First-principles data

* ScN (P42/mnm): HISS highest zone-centre vibration of the computed cell 704.8 cm⁻¹
* Ga4Mn (Im-3m), +2% (111) biaxial strain: MACE-MPA-0 (machine-learned potential) highest zone-centre vibration of the computed cell 261.0 cm⁻¹, energy relative to the unstrained cell 7.302 meV/atom, mean in-plane stress, positive in tension 3.193 GPa
* SnMgSSe (C2/m): DFT-HSE06 highest zone-centre vibration of the computed cell 346.3 cm⁻¹
* AlSiAs (Cm): DFT-PBEsol highest zone-centre vibration of the computed cell 466.2 cm⁻¹